DFT results

compound	symmetry	system	theory	result
Cu₂HgGeTeS₃	Cm	Co at the Cu position (Co_Cu)	the study of a defect (r2SCAN, against HSE06's band edges)	mid-gap defect formation energy in the most favourable chemical-potential limit 0.47 eV
Sr₃CaO₄	Pm3̄m	Se interstitial (Seᵢ)	the study of a defect (r2SCAN, against HSE06's band edges)	mid-gap defect formation energy in the most favourable chemical-potential limit 4.38 eV; interstitial formation energy at mid-gap (elemental reference) 3.74 eV
Mg₄Nb₂O₉	P3̄c1	Be interstitial (Beᵢ)	the study of a defect (r2SCAN, against HSE06's band edges)	mid-gap defect formation energy in the most favourable chemical-potential limit -0.49 eV; interstitial formation energy at mid-gap (elemental reference) -2.48 eV
CuGaSeS	I2₁2₁2₁	Fe at the Ga position (Fe_Ga)	the study of a defect (r2SCAN, against HSE06's band edges)	mid-gap defect formation energy in the most favourable chemical-potential limit 0.17 eV
BiSbTe₃	R3m	B interstitial (Bᵢ)	the study of a defect (r2SCAN+rVV10, against HSE06's band edges)	mid-gap defect formation energy in the most favourable chemical-potential limit 2.31 eV; interstitial formation energy at mid-gap (elemental reference) 2.31 eV
TaTeCl₉	C2/c	Co at the Te position (Co_Te)	the study of a defect (r2SCAN+rVV10, against HSE06's band edges)	mid-gap defect formation energy in the most favourable chemical-potential limit 1.99 eV
MgZnSn2As4	I-4	Ag on Zn's site	the study of a defect (r2SCAN+rVV10, against HSE06's band edges)	mid-gap defect formation energy in the most favourable chemical-potential limit 0.69 eV
MgBeSn₂As₄	I4̄	P interstitial (Pᵢ)	the study of a defect (r2SCAN+rVV10, against HSE06's band edges, with one trapped carrier's self-interaction removed)	mid-gap defect formation energy in the most favourable chemical-potential limit 2.48 eV; interstitial formation energy at mid-gap (elemental reference) 2.28 eV